{"formula": "InBiAsSb", "sg": "R3m", "case": "Bi_As (q = 0) defect, supercell of 28 atoms", "xc": "DFT (PBE)", "density of states within about 0.4 eV of the Fermi level [states/eV per atom]": 0.528}
{"formula": "VRuZr", "sg": "P-62m", "xc": "PW91", "density of states within about 0.4 eV of the Fermi level [states/eV per atom]": 1.043}
{"formula": "TiHf2CN2", "sg": "P-3m1", "case": "Sn_Ti defect, sublattice concentration 1/4", "xc": "DFT (PBE)", "density of states within about 0.4 eV of the Fermi level [states/eV per atom]": 0.361}
{"formula": "NiCoV2Si2", "sg": "R3m", "case": "Vac_Ni (q = 0) defect, supercell of 24 atoms", "xc": "DFT (PBEsol)", "remark": "doubtful", "density of states within about 0.4 eV of the Fermi level [states/eV per atom]": 0.576}
{"formula": "SnGe3", "sg": "P3m1", "case": "neutral Sn vacancy (site 2 of 2), 32-atom cell", "xc": "r²SCAN+rVV10", "remark": "doubtful", "density of states within about 0.4 eV of the Fermi level [states/eV per atom]": 0.219}
{"formula": "TiTaNbAl9", "sg": "Cm", "xc": "r²SCAN+rVV10", "density of states within about 0.4 eV of the Fermi level [states/eV per atom]": 0.247}
{"formula": "NiCo3Si8", "sg": "Pmmm", "case": "V_Co (q = 0) defect (site 2 of 2), supercell of 24 atoms", "xc": "revPBE", "density of states within about 0.4 eV of the Fermi level [states/eV per atom]": 0.259}
{"formula": "Ni3Co3Mg2C2", "sg": "P-4m2", "xc": "DFT (PBEsol)", "density of states within about 0.4 eV of the Fermi level [states/eV per atom]": 0.740}